Simulation summary

Ga$_2$In$_4$As$_5$Sb (No. 156), neutral Sb on the As site (site 1 of 5), periodic cell with 36 atoms by PBE → theoretical gap between filled and empty levels 0.000 eV
ordered In$_{0.5}$Al$_{0.5}$As (No. 156), (11$\bar{2}$0) slab, film thickness 8.3 Å by LDA → electron affinity 3.92 eV